DFT results

[r2SCAN meta-GGA] Pt2Ga3 (space group C2/m): density of states within about 0.4 eV of the Fermi level = 0.223 states/eV per atom
[DFT-LDA] CrRu2Be (space group Fm-3m): density of states within about 0.4 eV of the Fermi level = 0.699 states/eV per atom
[r2SCAN meta-GGA] Sc4Ga5Al (space group P4/m), neutral Al on the Ga site (Al(Ga)) (9-fold site), 30-atom cell: density of states within about 0.4 eV of the Fermi level = 0.439 states/eV per atom
[DFT (PBEsol)] LaPdAuSn2 (space group P-1), neutral La vacancy (V(La)), 30-atom cell: density of states within about 0.4 eV of the Fermi level = 0.467 states/eV per atom
[HSE06 hybrid DFT] Cr (space group Im-3m), neutral O interstitial, 32-atom cell: density of states within about 0.4 eV of the Fermi level = 0.449 states/eV per atom
[HSE06 hybrid DFT] Ta2Co (space group I4/mcm), Ge replacing Co (Ge(Co)), 1 in 8: density of states within about 0.4 eV of the Fermi level = 0.644 states/eV per atom
[TM] full-Heusler ScNi2In, Nb replacing Sc (Nb(Sc)), 12.5% Nb: density of states within about 0.4 eV of the Fermi level = 0.691 states/eV per atom
[r2SCAN meta-GGA] Y3RuAl3Sn2 (space group P31m), neutral Y vacancy, 27-atom cell: density of states within about 0.4 eV of the Fermi level = 0.421 states/eV per atom